hexagonal LaTlSSe (No. 187); DFT-PBEsol; ε(0) 21.8
Li2PdO3 (C2/m); DFT-r2SCAN; ε(0) 17.4
hexagonal RbC (No. 189); DFT-r2SCAN; ε(0) 8.0
cubic Ca3PBr3 (No. 221); r2SCAN+D3(BJ)-ATM; ε(0) 9.9
orthorhombic ordered AlAs0.25Sb0.75 (No. 25); DFT-PBEsol (remark: doubtful); ε(0) 13.1
monoclinic Li2Lu2STe3 (No. 5); DFT-r2SCAN; ε(0) 7.0
triclinic BaBO3 (No. 1), at 3 gigapascals; DFT-PBEsol; ε(0) 8.9
rhombohedral ZnGa4P4S (No. 160), (11-20)-plane biaxial strain: +1%; DFT-PBEsol; ε(0) 12.3
rhombohedral In2C3N6 (No. 167); DFT-PBEsol; ε(0) 9.5
trigonal NaBaLaBr6 (No. 143); DFT-r2SCAN; ε(0) 10.1
monoclinic Ca6SeSTe4 (No. 12), lattice parameters set to Sr6SeSTe4 values; DFT-r2SCAN; ε(0) 21.6
trigonal AgSnGaF6 (No. 143); DFT-PBEsol; ε(0) 17.9
orthorhombic AgCu2PS4 (No. 31), (001)-plane biaxial strain: +0.8%; DFT-PBEsol (remark: doubtful); ε(0) 11.0
BaPbCdO2Cl2 (Cm), on the lattice of SrPbCdO2Cl2; DFT-r2SCAN; ε(0) 11.3
cubic calcium metasilicate perovskite (No. 221); DFT-r2SCAN; ε(0) 19.9 [experiment: CaSiO3 (wollastonite, P-1): static permittivity 6.17 (293 K)]
monoclinic BaSnPbO3 (No. 9); DFT-r2SCAN; ε(0) 12.4
RbK2TlBr4 (P2/m); DFT-PBEsol; ε(0) 8.3
rhombohedral InAlO3 (No. 155); DFT-PBEsol; ε(0) 13.4
Al5Sb2As3 (Cm); DFT-r2SCAN; ε(0) 11.0
rhombohedral Ba2SbBr (No. 166); DFT-PBEsol (remark: doubtful); ε(0) 16.3
tetragonal ordered MgSe0.25Te0.75 (No. 121), (001)-plane biaxial strain: -0.8%; DFT-r2SCAN; ε(0) 7.2
double perovskite strontium aluminum tantalate, (110)-plane biaxial strain: +1%; DFT-r2SCAN; ε(0) 25.2 [experiment: unstrained Sr2AlTaO6 (Fm-3m): static permittivity 12]
rhombohedral LuBiO3 (No. 148), at 2 gigapascals; DFT-r2SCAN; ε(0) 26.9
rhombohedral Ga4AlBN6 (No. 146), under uniaxial strain of +2% in the [0001] direction; DFT-r2SCAN; ε(0) 10.2